According to optB88-vdW on rev-vdW-DF2 geometries, an ordered monolayer of the carboxylic acid C5H10O2 (R-COOH → RCOO* + ½ H2, R = butyl) on clean copper (100) surface (remark: not checked against measurements; a small difference, which magnifies errors) has an energy change per molecule added on taking the packing density from 3.94 to 4.51 per nm² (negative if energy is released) of -1.5 eV and an energy change per molecule added on taking the packing density from 4.51 to 5.26 per nm² (negative if energy is released) of -1.6 eV.

According to r2SCAN+rVV10, a free-standing (011) film of 12 cation layers cut from polar orthorhombic (Pca21) HfO2 (polar axis c, 1×2 cell, with 1 × (O²⁻ added on the positive face and O²⁻ taken off on the negative face) per 74 Å² cell) (remark: not checked against measurements; the k-mesh can miss a band edge) has an ionisation energy of the positively polarised face of 5.78 eV, an ionisation potential at the negatively polarised face of 5.80 eV, an E_vac − E_CBM at the positive polar face of 2.21 eV, an electron affinity E_vac − E_C on the side with negative bound polarization charge of 2.22 eV and a calculated band gap (counting any surface states) of 3.57 eV.

At the r2SCAN + T-matrix and Boltzmann transport level, Fe at an interstitial site (Fe_i) in aluminum nitride (direction-averaged, q = +2, n_def = 1e20 cm⁻³, carrier-phonon scattering not included) (remark: this method missed its lab check on dopants that give free carriers; the defect's scattering is probably a little low) shows a lattice thermal conductivity at room temperature with defect scattering from force-constant changes only (defect mass neglected) of 225 W m-1 K-1.

At the PBE0-D3(BJ) level, the gas-phase reaction Al(CH2CHCH2)(C2H5)2 → AlH(CH2CHCH2)(C2H5) + C2H4 (remark: the same calculation in ωB97M-V missed its lab check) shows a ΔH_298K of reaction of 132.1 kJ/mol and a reaction entropy change, ΔS_r, at 298 K and 1 bar of 152 J/(mol K).

According to r2SCAN+rVV10, the reaction PH* → P* + H* (decomposition of an adsorbed fragment; the group's H moves to a surface Si atom that is two bonds from its site) bridging the two atoms of one dimer (Si and Si) on otherwise clean Si0.5Ge0.5(001)-(2×1) strained to the Si lattice constant (−2.0%) (2.36 nm² supercell) (remark: not checked against measurements; one random arrangement of the alloy; the path was followed in a higher electronic state) has a ΔE_rxn of -0.09 eV.

At the r2SCAN+rVV10 level, O2 adsorbed on α-cristobalite SiO2(101) with 2.4 OSiMe3 and 2.4 OH per nm² (coverage 0.61 per nm², intact) (remark: one of several forms of this termination; at best metastable, as a reacted form is lower in r2SCAN+rVV10) shows a net QTAIM charge of the adsorbate of -0.02 e, an adsorption-induced vacuum level shift of 0.01 eV and an absolute Hirshfeld spin moment of the adsorbate of 1.97 μB.

According to HSE06 on r2SCAN geometries, an In atom (neighbours O at 2.04, 2.05, 2.06 and 2.07 Å; nearest metal Zn at 3.10 Å; 4.34 Å from the defect) at an O vacancy holding one H (charge 0; as H on metal; the missing O was bonded to 1 In and 3 Zn; nearest metals Zn at 1.9 Å, Zn at 2.0 Å, In at 2.2 Å, Zn at 2.2 Å and Zn at 3.1 Å) in a-InGaZnO (In:Ga:Zn = 5:1:6) (remark: a learned potential made the glass; it may ionize in a larger cell; this form is never the stable one in HSE06) has an integrated s spin density within the atom's PAW sphere of 0.009 electrons, an α minus β p-electron population in the atom's PAW sphere of 0.003 electrons and a d-projected spin population within the atomic PAW sphere of 0.000 electrons.

According to HSE06-D3//r2SCAN+rVV10, AlCl3 adsorbed on amorphous Ta2O5 with 4.7 OH per nm² (coverage 0.79 per nm², intact) (remark: not checked against measurements; partly dissociated, with a bond stretched by over 18%; one small patch, and a learned potential made the glass; counts from the monomer, though the vapour can be largely dimers; the surface is metastable, as it has a lower form) has an adsorbate binding energy E_b (more negative = stronger binding) of -2.81 eV.